DFT results

Within PET-OMat-S (machine-learned potential), NaLi2CuZrSe4 (space group P-42m, #111) is found to have a lowest Γ-point phonon frequency excluding acoustic modes (imaginary reported as negative) of 62.23 cm^-1.
Within LAK, Ba3HfTi2O9 (space group P4mm, #99) is found to have a theoretical minimum direct band gap of 2.538 eV.
Ta2NbSe2Te4 (space group Cm) (-0.75% uniaxial strain along [001]) was studied in DFT (LDA), where its DOS near E_F (about ±0.2 eV) equals 0.357 states/eV per atom.
orthorhombic La2TiO5 (-3% uniaxial strain along [100]) was studied in AM05, where its theoretical minimum direct band gap equals 3.484 eV.
Within PBE+U, AgCrTaO4 (space group P4322, #95) is found to have a cell volume per atom of 13.8 A^3/atom.
MgCd2Te3 (space group Immm) was studied in PBE+D3 (remark: doubtful), where its DOS near E_F (about ±0.2 eV) equals 0.285 states/eV per atom.
ordered Cd0.5Hg0.5Se (space group P-4m2, #115) (+1% biaxial strain in the (001) plane, other dimensions held) was studied in SevenNet-l3i5+D3(BJ) (machine-learned potential), where its strain-induced change in total energy equals 1.833 meV/atom and its ⟨σ_∥⟩ (tension positive) equals 0.982 GPa.
Nb6SiC2N3 (space group Amm2) (-0.8% uniaxial strain along [001]) was studied in DFT (PBE), where its DOS near E_F (about ±0.4 eV) equals 0.526 states/eV per atom, its strain-induced change in total energy equals 0.770 meV/atom and its axial stress under uniaxial loading (tensile positive) equals -2.089 GPa.